Crystal  System  Theory  Remark  Result
a free-standing (112) film of 8 cation layers cut from tetragonal (P42/nmc) HfO2  indexed on a 3.6 × 3.6 × 5.2 Å cell, with 1 × (O replaced by 2 F) on each face per 36 Å² cell  HSE06 on r2SCAN+rVV10 geometries  not checked against measurements; it may have no barrier to the lower form; only metastable  specific surface energy (mean of both faces, relative to the crystal and free HF and H2O at 0 K) 0.18 J/m^2; E$_{form}$ referenced to monoclinic P21/c bulk and free molecular HF and H$_2$O at 0 K 207.3 meV per cation; substitution energy per O replaced with 2 F, relative to the clean slab, with HF as reactant and H$_2$O as by-product (negative if exothermic) -3.409 eV; absolute vacuum-level difference between the two surfaces 0.02 eV; ionisation potential shift relative to the clean slab (measured from the bulk valence band maximum, averaged over the two faces) 3.02 eV
freestanding (111)-oriented monoclinic ZrO$_2$ (P21/c) thin film with a thickness of 8 cation layers  H$_2$O adsorbed on both faces, 4 per 49 Å² on each  r2SCAN+rVV10  this method missed its lab check  specific surface energy (mean of both faces, relative to the crystal and free H2O at 0 K) -0.16 J/m^2; [E(slab + n H$_2$O) − E(bare slab) − n E(H$_2$O)]/n -1.333 eV
freestanding (011)-oriented nonpolar Pbcn Hf$_{0.5}$Zr$_{0.5}$O$_2$ thin film with a thickness of 8 cation layers  indexing cell: 4.9 × 5.7 × 5.2 Å, cation order: alternating Hf/Zr planes, adsorbates: none  HSE06 on r2SCAN+rVV10 geometries  not checked against measurements  specific surface energy (mean of both faces) 1.60 J/m^2; energy with respect to the bulk monoclinic (P21/c) phase 560.5 meV per cation; energy of the parent bulk crystal relative to the bulk monoclinic (P21/c) phase 84.1 meV per cation; absolute vacuum-level difference between the two surfaces 0.29 eV